Crystal  Symmetry  System  Method  Remark  Result
ZrNi2Si2  I4/mmm  -0.75% biaxial strain in the (110) plane  HSE12s  -  lowest optical phonon frequency at Γ (imaginary shown as negative) 175.3 cm-1
CdZn$_{2}$Se$_{3}$  P3m1  at 1.5 GPa  PET-OMAD-S (machine-learned potential)  -  lowest optical phonon frequency at Γ (imaginary shown as negative) 35.47 cm-1
LaCoNiAs$_{2}$  I$\bar{4}$m2  -2% uniaxial strain along [001]  DFT-r2SCAN  doubtful: it relaxed to a cell whose proportions differ from the given one's by over 8%  lowest optical phonon frequency at Γ (imaginary shown as negative) 105.6 cm-1
Pb2AlNbO6  P4/mmm  -  MACE-MPA-0 (machine-learned potential)  -  lowest optical phonon frequency at Γ (imaginary shown as negative) -99.82 cm-1
TiNbMoSi$_{6}$  P2  -  MACE-MPA-0 (machine-learned potential)  -  lowest optical phonon frequency at Γ (imaginary shown as negative) 171.1 cm-1
RhNi$_{2}$Mg$_{3}$  P4/mmm  -  DFT-HSE06  -  lowest optical phonon frequency at Γ (imaginary shown as negative) 116.1 cm-1
BaYTe2F  P4/mmm  -  DFT-PBEsol  -  lowest optical phonon frequency at Γ (imaginary shown as negative) 37.92 cm-1
Pb3SnO  Pm-3m  -  DFT-HSE06  -  lowest optical phonon frequency at Γ (imaginary shown as negative) -73.59 cm-1
LaSe$_{2}$  C2/m  -  DFT-PBEsol  -  lowest optical phonon frequency at Γ (imaginary shown as negative) 55.05 cm-1; average ε$_{∞}$ 9.861; orientationally averaged refractive index in the long-wavelength limit 3.140
In$_{2}$BiSbSe$_{4}$  P2/m  +0.8% biaxial strain in the (001) plane  DFT-PBEsol  -  lowest optical phonon frequency at Γ (imaginary shown as negative) 38.20 cm-1
Ti$_{2}$VAu  P4$_{2}$/mmc  -  DFT-HSE06  -  lowest optical phonon frequency at Γ (imaginary shown as negative) 104.3 cm-1
Pt$_{5}$InGe  P4/mmm  -  DFT-PBEsol  -  lowest optical phonon frequency at Γ (imaginary shown as negative) 68.62 cm-1; phonon-limited basal-plane resistivity at 300 K 17.51 μΩ·cm; phonon-limited resistivity along the c axis at 300 K 18.15 μΩ·cm; electron-phonon coupling strength λ 0.298; electronic MFP λ$_{e}$ (T = 300 K) 9.713 nm
Ta$_{9}$Sn$_{2}$Pb  C2/m  -1.2% biaxial strain in the (100) plane  DFT-PBEsol  -  lowest optical phonon frequency at Γ (imaginary shown as negative) -33.54 cm-1
K$_{3}$Ta$_{2}$BiO$_{9}$  P$\bar{3}$m1  +2.25% biaxial strain in the (0001) plane, other dimensions held  DFT-PBEsol  -  lowest optical phonon frequency at Γ (imaginary shown as negative) 100.5 cm-1
Ba2Ga2TaNbO10  P-1  +2.4% biaxial strain in the (001) plane, other dimensions held  DFT-PBEsol  -  lowest optical phonon frequency at Γ (imaginary shown as negative) 61.77 cm-1; average ε$_{∞}$ 4.526; orientationally averaged refractive index in the long-wavelength limit 2.127
δ-Al3Ni2  P-3m1  -1% uniaxial strain along [11-20]  DFT-r2SCAN  -  lowest optical phonon frequency at Γ (imaginary shown as negative) 208.1 cm-1